DFT results

compound & symmetry & system & theory & result \\
\hline
Ga2Si2O7 & P21/c & - & an optimally tuned hybrid with spin-orbit coupling & calculated energy band gap 7.46 eV \\
Ta7Nb8AuC16 & P-1 & nonmagnetic calculation & DFT (r2SCAN) & density 10.99 g cm⁻³; E_coh 7.71 eV/atom; D(EF) 0.346 per eV per atom \\
GdBiBr6 & C2 & - & r2SCAN+rVV10 & E_exf per unit area 10.4 meV Å⁻²; exfoliation energy per unit area without the van der Waals term 1.86 meV Å⁻² \\
Y12Cu5In & Immm & (101) surface & DFT (PBEsol) & work function 3.60 eV \\